Computed values

optB88-vdW//rev-vdW-DF2 predicts that dissociation of adsorbed cyclo[C(CH2CH3)CH2CH2CH2CH2CH] into cyclo[C(CH2CH3)CH2CH2CH2CHCH]* and H* on Mo(321) (remark: the same calculation in rev-vdW-DF2 missed its lab check) has an activation barrier from the adsorbed reactant of 0.30 eV and an energy of the transition state relative to the gas-phase reactant of -1.60 eV.
RPBE//rev-vdW-DF2 gives the reaction AlH3(N(CH3)3)* → AlH2(N(CH3)3)* + H* on Al-terminated RuAl(100) precovered with 14.9 Al per nm² (in-plane cell area 1.07 nm²) (remark: a bond is so stretched that an adsorbate may be little more than its pieces; an adsorbed state may be short-lived; the layer is metastable) an activation barrier from the adsorbed reactant of 0.32 eV.